Q: What does r2SCAN give for CuMgP (P-62m)?
A: The electrons per atom (filled shells, Cu 3d) is 9.8, the band centre from the Fermi level (filled shells, Cu 3d) is -4.00 eV, the electrons per atom (filled shells, P 3p) is 4.8 and the band centre from the Fermi level (filled shells, P 3p) is -4.56 eV.

Task: estimate the r2SCAN result for V8Ga41 (R-3).
Answer: electrons per atom (filled shells, V 3d) 4.2, band centre from the Fermi level (filled shells, V 3d) -1.92 eV, electrons per atom (filled shells, Ga 4s) 1.1, band centre from the Fermi level (filled shells, Ga 4s) -6.35 eV, electrons per atom (filled shells, Ga 4p) 2.0 and band centre from the Fermi level (filled shells, Ga 4p) -4.10 eV